First-principles data

| crystal | symmetry | method | result |
|---|---|---|---|
| intermetallic LaZn4In | Cmmm | HSE | Debye temperature from elastic constants 301.8 K |
| intermetallic Y3CoNi2 | P4/mmm | r²SCAN | mean density of states in a window of roughly ±0.2 eV centred on EF 0.554 states/eV per atom; electron spin polarization in an energy window around EF 15.54 %; highest spin magnetic moment among all atomic sites 1.465 μB |